DFT results

At the DD-RSH-CAM level, interstitial B in beta-Si3N4 [P63/m] (remark: a lower state may be missing; the guest may have taken a host atom's site; this method missed its lab check) shows an E(4−/3−) - E_VBM of 5.75 eV and an E_CBM - E(4−/3−) of 1.12 eV.